First-principles data

HSE run on ordered Mo0.25W0.75 (Immm), +2% biaxial strain in the (010) plane, other dimensions held finished: calculated VBM–CBM gap = 0.00 eV
TASK run on chlorogermane (Cmc21), at 4.5 GPa finished: calculated VBM–CBM gap = 6.20 eV